Compound; Functional; Remark; Reaction energy for separately adsorbed reactants and products [eV]
surface reaction CH2CH(CH)O(ads) + O(ads) → CH2CH(C)O(ads) + OH(ads) on Mo(111); rev-vdW-DF2; not checked against measurements; -0.11